Simulation summary

monoclinic ZnCd₅S₂SeTe₃ [Cm]; GW (G0W0 from r2SCAN); calculated bandgap 1.29 eV
(110)-oriented tetragonal RhSn₄ surface [I4₁/acd], 8.9 Å film; SG4; calculated bandgap 0.00 eV
(110)-oriented monoclinic YAgS₂ surface [C2/m], 11.5 Å film; HSE; calculated bandgap 3.25 eV
Cu2CdSiS4 [I-42m]; WC; calculated bandgap 0.92 eV [experiment: Cu2CdSiS4 (wurtz-stannite, Pmn21): band gap 2.45 eV (300 K, indirect)]
YPdGe2 [P21/m], (010) surface, 8.5 Å film; HSE; calculated bandgap 0.00 eV
(110)-oriented tetragonal Sc₃HfCu₂ surface [P4/mmm], 4.5 Å film; HSE; calculated bandgap 0.00 eV
(001)-oriented monoclinic ScCuSSe surface [C2/m], 11.7 Å film; HSEsol; calculated bandgap 1.98 eV
(100)-oriented tetragonal LaRuNiAs₂ surface [P4/nmm], 8.5 Å film; HSE; calculated bandgap 0.00 eV
tetragonal Sn₂Mg₂S₃Te [P4mm]; r²SCAN; calculated bandgap 0.00 eV
(110)-oriented L21 ScCu₂Al surface, 8.7 Å film; GGA-PBEsol; calculated bandgap 0.00 eV
monoclinic MnGeO₃ (manganese metagermanate) [C2/c], (001) face, 10.3 Å film; PBEsol+DMFT (remark: not the ground state); calculated bandgap 2.92 eV
(010)-oriented monoclinic RbGeF₂Cl surface [P2₁/m], 12.0 Å film; SG4; calculated bandgap 3.64 eV
monoclinic SbAsO₃ [P2₁/c], 2D slab, 1 layer; HSE06+D3; calculated bandgap 5.18 eV
monoclinic AlSc₂InN₄ [P2/m]; r²SCAN; calculated bandgap 1.80 eV
orthorhombic erbium manganite; HSE12s; calculated bandgap 0.95 eV [experiment: ErMnO3 (hexagonal, P63cm): band gap 1.6 eV (approximate value, p-type)]
(010)-oriented orthorhombic CoCuInBi surface [Pmc2₁], 11.0 Å film; HISS; calculated bandgap 0.00 eV
V₄Ni₂P₃, slab cut parallel to the (010) plane, about 10 Å thick ({10-10} on the underlying hexagonal axes), with Nb for the outermost V; HSE; calculated bandgap 0.00 eV
orthorhombic lanthanum gallate [Pnma]; GGA-PBEsol; calculated bandgap 3.66 eV [experiment: band gap 4.4 eV (orthorhombic perovskite)]
AuRhO2 [P63/mmc], (10-10) surface, 10.6 Å film; GGA-PBEsol; calculated bandgap 0.00 eV
(010)-oriented orthorhombic Al₅PAsSb₃ surface [Imm2], 6.3 Å film; HSE12; calculated bandgap 0.57 eV
(110)-oriented monoclinic Ba₂Zr₃O₈ surface [C2/m], 11.5 Å film; r2SCAN+rVV10; calculated bandgap 4.10 eV
(100)-oriented monoclinic Pb₄SnSe₅ surface [C2/m], 12.4 Å film; r2SCAN-L; calculated bandgap 0.96 eV
perovskite zinc metagermanate [Pnma]; HSE; calculated bandgap 3.86 eV
orthorhombic YAgSi [Pnma]; HSEsol; calculated bandgap 0.00 eV